AlBiS2 (R-3m), (11-20) surface, 10.5 Å film by HSE06 → calculated minimum vertical band gap 1.181 eV
RhPd2In4 (I4/mmm, no. 139), neutral Pd-on-Rh antisite defect, 28-atom cell by vdW-DF3-opt2 → electronic density of states near the Fermi level (within about 0.4 eV) 0.465 states/eV per atom
TaIrCoAl (R3m), neutral Co-on-Ir antisite, 32-atom cell by PBEsol → calculated E_gap (HOMO-LUMO) 0.000 eV
Sr4CaTe5 (I4/mmm), neutral Sr vacancy (site 2 of 2), 30-atom cell, from the pure elements by PBEsol → formation energy E_f 5.8 eV
Y2Co3Ge (P63/mmc, no. 194) by PBEsol+DMFT → maximum long-time d-shell magnetic moment in the paramagnetic phase 0.318 μB, largest unscreened (instantaneous) d-shell local moment 1.476 μB, m*/m_band 1.510
PuOF (P4/nmm, no. 129) by LDA+U → largest on-site spin moment 4.344 μB
Sn6Ge5Si (P3m1, no. 156) by r²SCAN+D3(BJ) → electronic density of states near the Fermi level (within about 0.4 eV) 0.137 states/eV per atom
Rb2TeBr4I2 (C2/m) by MN15 → calculated bandgap 3.8 eV
Ca2NiSn2 (C2/m, no. 12), As at the Sn position (9-fold site), 1 in 12 by HSE06 → electronic density of states near the Fermi level (within about 0.4 eV) 0.374 states/eV per atom
CsKO (C2/m), (001) surface, 20.3 Å film by PBEsol → average nearest-neighbor distance 2.642 Å, geometric slab thickness excluding atomic radii 19.48 Å, shortest interatomic contact 2.579 Å
Cd2Zn4SeTe5 (P1, no. 1), Sb at the Zn position (site 1 of 4), 1 in 8 by mBEEF (remark: doubtful: it includes the strain energy of another functional's geometry) → ΔE_sub 2.5 eV
TaIrNiZn (I-4m2, no. 119) by r²SCAN → electronic density of states near the Fermi level (within about 0.4 eV) 0.454 states/eV per atom